5-atom Mo cluster on bare β-Si3N4(0001), lowest-energy geometry found, no chemical reaction with the support | rev-vdW-DF2 (remark: the same calculation in r2SCAN+rVV10 missed its lab check; an atom lies within the surface; the intact adatom is only metastable; the surface is metastable, as it has a lower form) | energy per atom to break the cluster up completely into isolated adatoms on the surface: -0.03 eV | E_detach (one atom to an isolated adatom): -0.73 eV
tungsten 2-mer on clean hexagonal La2O3(0001), lowest-energy geometry found, no chemical reaction with the support | HSE06+D3(BJ)//r2SCAN+rVV10 (remark: the same calculation in r2SCAN+rVV10 missed its lab check) | energy per atom to break the cluster up completely into isolated adatoms on the surface: 1.44 eV | E_detach (one atom to an isolated adatom): 2.89 eV | average binding energy per atom of the supported cluster, free-atom reference (positive = bound): 3.65 eV
Ta_3 supported on non-terminated Ge(100) with a p(2×2) buckled-dimer structure, lowest-energy structure found, surface reactions included | rev-vdW-DF2 (remark: the same calculation in r2SCAN+rVV10 missed its lab check; may include a change of the surface itself; an atom lies within the surface; the lowest form lies wholly beneath the top layer; it reacts with the surface, and a lower structure may well be missing) | energy per atom to break the cluster up completely into isolated adatoms on the surface: 0.11 eV
cluster of 4 silver atoms on the molybdenum (110) surface with half a monolayer of oxygen ordered (2×1) in threefold hollow sites, lowest-energy geometry found, no chemical reaction with the support | DFT (PBEsol) (remark: the same calculation in r2SCAN+rVV10 missed its lab check; a larger cell may hold a lower, longer shape) | energy per atom to break the cluster up completely into isolated adatoms on the surface: 0.07 eV | E_detach (one atom to an isolated adatom): -0.33 eV | energy per atom relative to the bulk metal: 0.68 eV | average binding energy per atom of the supported cluster, free-atom reference (positive = bound): 2.40 eV